Cu2SrO3 (space group Cmmm), Bi(Cu) center, sublattice concentration 1/12; r2SCAN; density of states within about 0.4 eV of the Fermi energy 0.289 states/eV per atom